Simulation summary

* Ho2Ni2In (P4/mbm): r2SCAN Re(ε) at 633 nm -3.8, imaginary permittivity ε″ at 633 nm 19
* Tl3(SeO4)2 (R-3m): r2SCAN+rVV10 Re(ε) at 633 nm 4.0, imaginary permittivity ε″ at 633 nm 0.45
* Pt5Zn4In (P4/mmm): r2SCAN Re(ε) at 633 nm -5.1, imaginary permittivity ε″ at 633 nm 13
* LiBaRh2As2 (P-3m1): r2SCAN Re(ε) at 633 nm -0.47, imaginary permittivity ε″ at 633 nm 15
* TiNb2B2 (P4/mbm): r2SCAN Re(ε) at 633 nm 4.8, imaginary permittivity ε″ at 633 nm 27
* MgAg2 (I4/mmm): r2SCAN Re(ε) at 633 nm -19, imaginary permittivity ε″ at 633 nm 4.2
* Zr2Ru5GeSi2 (P4/mbm): r2SCAN Re(ε) at 633 nm 10, imaginary permittivity ε″ at 633 nm 23
* ScZrSi (P4/nmm): r2SCAN Re(ε) at 633 nm 6.5, imaginary permittivity ε″ at 633 nm 20
* SrNi6Zn6 (Immm): r2SCAN Re(ε) at 633 nm -9.0, imaginary permittivity ε″ at 633 nm 17
* AuSn2Se4 (Cc): r2SCAN+rVV10 Re(ε) at 633 nm 7.5, imaginary permittivity ε″ at 633 nm 7.1
* Cu7Ag (P4/mmm): r2SCAN Re(ε) at 633 nm -10, imaginary permittivity ε″ at 633 nm 7.7
* MgTi3S6 (P-3m1): r2SCAN+rVV10 Re(ε) at 633 nm 9.8, imaginary permittivity ε″ at 633 nm 5.1
* Ti2VC3 (Immm): r2SCAN Re(ε) at 633 nm 14, imaginary permittivity ε″ at 633 nm 18
* HfCuSn2 (P4/nmm): r2SCAN Re(ε) at 633 nm 5.3, imaginary permittivity ε″ at 633 nm 25
* C15 NdPt2: r2SCAN Re(ε) at 633 nm 2.4, imaginary permittivity ε″ at 633 nm 33
* La3Pd2Ga9 (Immm): r2SCAN Re(ε) at 633 nm 0.64, imaginary permittivity ε″ at 633 nm 31
* La6Pt13In4 (Im-3m): r2SCAN Re(ε) at 633 nm -1.2, imaginary permittivity ε″ at 633 nm 19
* HoB2C2 (P4/mbm): r2SCAN Re(ε) at 633 nm 0.35, imaginary permittivity ε″ at 633 nm 6.5
* ZrNi4Si2 (P4_2/mnm): r2SCAN Re(ε) at 633 nm -6.7, imaginary permittivity ε″ at 633 nm 16
* Y3AuC (Pnma): r2SCAN Re(ε) at 633 nm 2.5, imaginary permittivity ε″ at 633 nm 14
* Ca3Ni6Zn2 (Im-3m): r2SCAN Re(ε) at 633 nm -2.1, imaginary permittivity ε″ at 633 nm 21
* WRh3Zn2 (P4/mmm): r2SCAN Re(ε) at 633 nm -2.0, imaginary permittivity ε″ at 633 nm 26
* Ag9Zn2Sn (P4/mmm): r2SCAN Re(ε) at 633 nm -21, imaginary permittivity ε″ at 633 nm 6.9
* ZrAl2B6 (P6/mmm): r2SCAN Re(ε) at 633 nm 0.84, imaginary permittivity ε″ at 633 nm 14
* Sr2Pt5Ag5 (Pmmm): r2SCAN Re(ε) at 633 nm -3.5, imaginary permittivity ε″ at 633 nm 23
* Mn2NiZn (P4mm): r2SCAN Re(ε) at 633 nm 7.0, imaginary permittivity ε″ at 633 nm 22
* VMo3P2 (Immm): r2SCAN Re(ε) at 633 nm 3.0, imaginary permittivity ε″ at 633 nm 30
* TaNb4W3 (Pmna): r2SCAN Re(ε) at 633 nm -2.2, imaginary permittivity ε″ at 633 nm 22
* Ti6O2N (P-31m): r2SCAN Re(ε) at 633 nm 3.3, imaginary permittivity ε″ at 633 nm 22
* Laves phase KBi2: r2SCAN+rVV10 Re(ε) at 633 nm -16, imaginary permittivity ε″ at 633 nm 3.0
* CaAg3Zn2 (P6_3/mmc): r2SCAN Re(ε) at 633 nm -14, imaginary permittivity ε″ at 633 nm 11
* YAuSnTe3 (Cmcm): r2SCAN+rVV10 Re(ε) at 633 nm 22, imaginary permittivity ε″ at 633 nm 19